the reactant complex of the gas-phase oxidative addition CoCl2 + CH3CH2I → Co(C2H5)Cl2I, quartet; ωB97X-D3(BJ); distance between the C and I atoms whose bond is broken in the reaction 2.14 Å; Mayer bond order (MBO) of the C–I bond cleaved during the reaction 1.00; Co–C separation for the bond created by the reaction 3.69 Å; bond order (Mayer) of the Co–C bond formed on going from reactants to products 0.00; Co–I separation for the bond created by the reaction 2.67 Å; bond order (Mayer) of the Co–I bond formed on going from reactants to products 0.52